crystal	case	theory	minimum Al–Mo separation [Å]	aluminum solute charge by Bader partitioning [e]	expansion normal to the boundary relative to the clean boundary [Å]
Al-decorated Σ7(321)/[-111] STGB in bcc-Mo	sitting substitutionally on Mo positions, solute excess counted as 2.69 solute atoms per nm²	DFT-r2SCAN	2.54	1.17	-0.08